Calculated properties

Calculations on the reaction SiH2CH3* → CH3* + SiH2* on Ru/Si-terminated CsCl-type RuSi(110) with RPBE//rev-vdW-DF2 yield an E_TS − E_IS, with the adsorbed reactant as initial state of 1.33 eV.

Calculations on the gas-phase reaction ZnClBr → ZnCl + Br with ωB97M(2)//PBE0-D3(BJ) yield a bond strength as the dissociation enthalpy at T = 298 K of 378.6 kJ/mol.

Calculations on gaseous TaMeCl4⁻ (doublet, anion of: tetrachloro(methyl)tantalum) with ωB97X-D3(BJ) yield a distance between Ta and C of 2.146 angstrom, a smallest tantalum–chlorine internuclear separation (central atom to ligand) of 2.347 angstrom, a largest Ta–Cl separation between centre and ligand of 2.417 angstrom, a smallest carbon–tantalum–chlorine angle of 89 degrees, a maximum C-Ta-Cl angle of 115 degrees and a Cl-Ta-Cl bond angle (min.) of 90 degrees.

Calculations on one H2O molecule in amorphous Si₄₀O₇₀ (SiOₓ, x = 1.75) with transition-state theory on r2SCAN on r2SCAN+rVV10 geometries (remark: not checked against measurements; the glass is a bond-switching model; may hold only below about 10^3 Pa; uncertain by an order of magnitude or more; a real film may be far more permeable) yield a log10 permeability in mol/(m s Pa) at 25 °C (dilute-gas limit, median of 5 cells) of -24.9.

With r2SCAN with semicore states, we obtain for an In atom (bonded to 5 O at 2.05 to 2.43 Å) in amorphous InGaZnO4 of low density (5.53 g/cm³) (defect-free, quenched sample 4) (remark: such values missed their lab check, which had only other elements; a learned potential made the glass) a ¹¹⁵In C_Q of -226 MHz.

With harmonic transition-state theory on rev-vdW-DF2, we obtain for the elementary step SiI₂N(CH₃)₂* + * → N(CH₃)₂* + SiI₂* on Si-terminated TiSi₂(111) in the C54 phase (remark: this method missed its lab check on barriers) a decadic logarithm of the forward rate coefficient in s⁻¹ at 200 °C of 7.7, a decadic logarithm of the forward rate coefficient in s⁻¹ at 300 °C of 8.7, a decadic logarithm of the forward rate coefficient in s⁻¹ at 400 °C of 9.5 and a lg(k_rev/s⁻¹) at 300 °C, site-normalised, unit coverages of 10.0.

With PBE0-D3(BJ)//ωB97X-D3(BJ), we obtain for neutral loss of C₆H₆ on electron ionization of gaseous W(C₆H₆)₂ (products: W(C₆H₆)⁺ + C₆H₆ + 2 e⁻) (remark: not checked against measurements) a thermodynamic threshold energy at 0 K of 10.02 eV.

With r2SCAN+rVV10//rev-vdW-DF2, we obtain for the reaction CCHCCHC* → CCHC* + CHC* on Si-terminated TiSi(210) (axes b < c < a) (remark: not checked against measurements) a reaction energy at infinite separation of the adsorbed species of 0.38 eV.

With r2SCAN on r2SCAN+rVV10 geometries, we obtain for a free-standing (111) film of 8 cation layers cut from polar orthorhombic (Pca21) HfO2 (polar axis c, in-plane lattice relaxed, with areas as cut, bare) (remark: not checked against measurements) an E_rel of the parent crystal (reference: bulk monoclinic P21/c) of 61.7 meV per cation and a vacuum level of the positively polarized surface relative to the negatively polarized surface of -3.83 eV.

Calculations on an antiparallel bilayer of ZrSe2 on GaSe midway between AbbA BaC and AbbA CbA stacking (anion positions in capital letters, lowest plane first, strained to remove the lattice mismatch) with optB86b-vdW (remark: not checked against measurements) yield a potential step (top vacuum minus bottom vacuum) of -91.3 mV.

With transition-state theory on r2SCAN+rVV10, we obtain for the reaction MoO2Cl2 → MoO2Cl* + Cl* at a full inhibitor layer of HCOOH (bound by HCOOH → CHO2* + ½ H2; 7.2 per nm²) on clean Mo(110) (supercell area 1.54 nm², p_gas = 10 Pa) (remark: not checked against measurements; the adsorbed precursor is ionized, so this holds only at about one per cell; the product can fall back, so it assumes a further step that takes 1 s; the top may be a constrained point on the way into the layer; with estimated vibrations) a log10 of net reaction events per site per second at 250 °C, disregarding competing reactions of -19.9, a log10 of net reaction events per site per second at 400 °C, disregarding competing reactions of -18.7 and a log10 of net reaction events per site per second at 550 °C, disregarding competing reactions of -17.8.

With r2SCAN+rVV10, we obtain for NiAl (110) surface, bare before adsorption, with 26.0 × 10¹⁴ F atoms/cm² adsorbed (0.92 nm² supercell) (remark: a rebuilt layer, which a real surface needn't reach) a number of severed backbonds in the slab cell of 56.